DFT results

TM run on monoclinic C12H16CdN2S8 (C2/m, No. 12) (remark: doubtful: it includes the strain energy of another functional's geometry) finished: heat of formation = -0.03 eV atom⁻¹
r2SCAN meta-GGA run on monoclinic YPtSiGe (Cm, No. 8) finished: average volume per atom = 18.8 Å^3/atom
PBEsol+DMFT run on PdO2F5 (P1), +2.4% uniaxial strain along [001] finished: largest long-lived d-shell local moment in the paramagnetic state = 0.037 μB, max. instantaneous d moment = 1.021 μB, quasiparticle mass renormalisation = 1.003
PET-OMat-S (machine-learned potential) run on orthorhombic TiVGe2Si2 (F222, No. 22) (remark: without LO-TO splitting) finished: top zone-centre optical mode = 411 cm-1
r2SCAN meta-GGA run on tetragonal AgCu2BiSe4 (I-42m, No. 121) finished: density of states N(E) averaged over approximately EF ± 0.2 eV = 0.571 states/eV per atom, arithmetic mean of the Voigt and Reuss shear moduli = 13.46 GPa, Hill-averaged Young's modulus = 37.51 GPa, elastic tensor component C11 = 69.02 GPa, elastic tensor component C12 = 53.05 GPa, elastic tensor component C13 = 52.86 GPa
WC run on orthorhombic TaNb2N3 (Immm, No. 71) finished: density of states N(E) averaged over approximately EF ± 0.2 eV = 0.466 states/eV per atom
r2SCAN meta-GGA run on rhombohedral IrCo2PdGa4 (R-3m, No. 166) finished: net magnetic moment μ = 0.28 μB/atom
HISS run on tetragonal Mg4Ag4Bi3Sb (I4mm, No. 107) finished: average volume per atom = 23.3 Å^3/atom
DFT-LDA run on Ca3CoO (Pm-3m), spins 120° spiral finished: net magnetic moment μ = 0.00 μB/atom
PET-MAD-S 1.6 (machine-learned potential) run on rhombohedral Ag3AsS3Te (R3m, No. 160) (remark: doubtful: it relaxed to a cell whose proportions differ from the given one's by over 8%; without LO-TO splitting) finished: top zone-centre optical mode = 401 cm-1
PET-MAD-S 1.6 (machine-learned potential) run on Sc3IrRhPb (I4/mmm) (remark: without LO-TO splitting) finished: top zone-centre optical mode = 300 cm-1
HSE06 hybrid DFT run on Cd3Zn5S6Te2 (P3m1) finished: theoretical smallest direct gap = 1.176 eV, hole effective mass mh* harmonically averaged over directions = 0.340 m0
r2SCAN meta-GGA run on cubic Lu2RuIr (Fm-3m, No. 225), constrained to the Sc2RuIr lattice finished: mean NN distance = 2.771 Å, mean distance d_avg of the 8 nearest atoms from the Lu site = 2.771 Å
DFT (PBEsol) run on Ba2Cu2PAs (P-6m2), +3% biaxial strain in the (10-10) plane, other dimensions held finished: density of states N(E) averaged over approximately EF ± 0.2 eV = 0.179 states/eV per atom, total energy per atom referenced to zero strain = 17.46 meV per atom, mean in-plane normal stress in the tension-positive convention = 3.834 GPa
rev-vdW-DF2 run on monoclinic PtZrSe3Te (Pm, No. 6) finished: average volume per atom = 23.9 Å^3/atom
DFT-LDA run on tetragonal InAl4N2As3 (I-4m2, No. 119) finished: density of states N(E) averaged over approximately EF ± 0.2 eV = 0.125 states/eV per atom, arithmetic mean of the Voigt and Reuss shear moduli = 36.68 GPa, Hill-averaged Young's modulus = 97.80 GPa, elastic tensor component C11 = 144.4 GPa, elastic tensor component C12 = 84.44 GPa, elastic tensor component C13 = 81.37 GPa
DFT-LDA run on In7Te (Fm-3m), -1.6% uniaxial strain along [111] finished: theoretical bandgap energy = 0.00 eV
DFT (PBEsol) run on rhombohedral FeCo2Ni2 (R3m, No. 160) finished: average volume per atom = 10.5 Å^3/atom
r2SCAN meta-GGA run on Zr5Sb4 (P63/mcm), -1% biaxial strain in the (11-20) plane finished: average volume per atom = 22.0 Å^3/atom
HSE06 hybrid DFT run on hexagonal K2NbVS4 (P-6m2, No. 187) (remark: doubtful) finished: hole effective mass mh* harmonically averaged over directions = 0.501 m0
r2SCAN meta-GGA run on hexagonal RbCoO2 (P63/mmc, No. 194) finished: hole effective mass mh* harmonically averaged over directions = 4.301 m0, arithmetic mean of the Voigt and Reuss shear moduli = 85.15 GPa, Hill-averaged Young's modulus = 212.6 GPa, elastic tensor component C11 = 297.4 GPa, elastic tensor component C12 = 85.40 GPa
WC run on monoclinic Mg4La2AuAg (Pm, No. 6) (remark: doubtful: it includes the strain energy of another functional's geometry) finished: E_rel (reference: Amm2 ordering, 67% unlike pairs) = -0.786 meV per atom
DFT (PBEsol) run on trigonal Rb2CuCrCl6 (P-3m1, No. 164), parallel spins finished: largest atomic spin magnetic moment = 2.608 μB
EAM (force field) run on hexagonal FeCoPt (P63/mmc, No. 194), P = 3 GPa finished: average volume per atom = 11.7 Å^3/atom